Calculated properties

compound  space group  theory  result
Y6Cu5Al  Cmmm  r²SCAN  mean Bader charge (Y) 1.49 e; mean Bader charge (Cu) -1.51 e; mean Bader charge (Al) -1.39 e
HfMoGa  Imma  r²SCAN  mean Bader charge (Hf) 1.26 e; mean Bader charge (Mo) -0.61 e; mean Bader charge (Ga) -0.65 e